First-principles data

non-crystalline Ge₀.₂As₀.₃₁Se₀.₂₉S₀.₂ was studied in r²SCAN with HSE06's shift (remark: a learned potential made the glass; this method failed a lab check: Tauc gap, between like materials), where its calculated Tauc gap equals 1.42 eV.
non-crystalline Si₀.₈₁Al₀.₁₃B₀.₀₆O₁.₉ was studied in r²SCAN with HSE06's shift (remark: a learned potential made the glass), where its calculated Tauc gap equals 7.38 eV and its refractive index at 633 nm equals 1.470.
Within r²SCAN with HSE06's shift, non-crystalline silicon aluminum boron oxynitride (Al/(Si+Al+B) = 0.17, B/(Si+Al+B) = 0.17, N/(N+O) = 0.32) (remark: a learned potential made the glass) is found to have a calculated Tauc gap of 5.67 eV and a refractive index at 633 nm of 1.644.
non-crystalline Al₀.₆₆Lu₀.₂Y₀.₁₄O₁.₅ was studied in r²SCAN with HSE06's shift (remark: a learned potential made the glass), where its calculated Tauc gap equals 5.56 eV and its refractive index at 633 nm equals 1.787.
non-crystalline Sn₀.₄₄In₀.₃₆W₀.₂O₂.₀₂ was studied in r²SCAN with HSE06's shift (remark: a learned potential made the glass), where its calculated Tauc gap equals 3.31 eV and its refractive index at 633 nm equals 2.052.
non-crystalline In₀.₅₈Ga₀.₂₈W₀.₁₄O₁.₇₁ was studied in r²SCAN with HSE06's shift (remark: a learned potential made the glass), where its calculated Tauc gap equals 3.32 eV and its refractive index at 633 nm equals 2.050.
Within r²SCAN with HSE06's shift, non-crystalline Ta₀.₇₉La₀.₂₁O₂.₂₉ (remark: a learned potential made the glass) is found to have a calculated Tauc gap of 4.87 eV and a refractive index at 633 nm of 2.082.
non-crystalline Ge₀.₄₂Te₀.₃₈Se₀.₂ was studied in r²SCAN with HSE06's shift (remark: a learned potential made the glass; this method failed a lab check: Tauc gap, between like materials), where its calculated Tauc gap equals 0.606 eV.
Within r²SCAN with HSE06's shift, amorphous Al38Hf33Y29 oxide (remark: a learned potential made the glass) is found to have a calculated Tauc gap of 5.80 eV and a refractive index at 633 nm of 1.911.
non-crystalline hafnium yttrium lanthanum oxynitride (Y/(Hf+Y+La) = 0.31, La/(Hf+Y+La) = 0.24, N/(N+O) = 0.5) was studied in r²SCAN with HSE06's shift (remark: a learned potential made the glass), where its calculated Tauc gap equals 3.07 eV and its refractive index at 633 nm equals 2.389.
Within r²SCAN with HSE06's shift, non-crystalline hafnium yttrium strontium oxynitride (Y/(Hf+Y+Sr) = 0.36, Sr/(Hf+Y+Sr) = 0.1, N/(N+O) = 0.2) (remark: a learned potential made the glass) is found to have a calculated Tauc gap of 3.91 eV and a refractive index at 633 nm of 2.141.
amorphous Ta66Al16Zn12Zr6 oxide was studied in r²SCAN with HSE06's shift (remark: a learned potential made the glass), where its calculated Tauc gap equals 4.80 eV and its refractive index at 633 nm equals 2.033.